Calculated properties

According to r2SCAN meta-GGA, BiSr4NTe (No. 129) (temperature: 600, carriers: holes, doping: 19) has a second-best-axis μ_p at 600 K computed with AMSET of 7 cm² V⁻¹ s⁻¹, a Fröhlich scattering fraction for holes in the impurity-free crystal at 600 K of 99 %, a 1/τ_POP (holes, pure crystal, 600 K) of 332.2 per ps, a hole mobility at p = 10¹⁹ cm⁻³ and 600 K (AMSET) of 5 cm² V⁻¹ s⁻¹, a σ (p = 10¹⁹ cm⁻³, 600 K, AMSET) of 7 S/cm and a peak thermoelectric power factor (PF) for holes along the most favorable axis calculated with AMSET at 600 K of 5.7 μW/(cm K²).

According to r2SCAN+U, Ag2Ba4O7 (No. 14) (temperature: 600, carriers: holes, doping: 19) has a second-best-axis μ_p at 600 K computed with AMSET of 0.0 cm² V⁻¹ s⁻¹, a Fröhlich scattering fraction for holes in the impurity-free crystal at 600 K of 99 %, a 1/τ_POP (holes, pure crystal, 600 K) of 614.1 per ps, a hole mobility at p = 10¹⁹ cm⁻³ and 600 K (AMSET) of 0.0 cm² V⁻¹ s⁻¹, a σ (p = 10¹⁹ cm⁻³, 600 K, AMSET) of 1 S/cm and a peak thermoelectric power factor (PF) for holes along the most favorable axis calculated with AMSET at 600 K of 4.3 μW/(cm K²).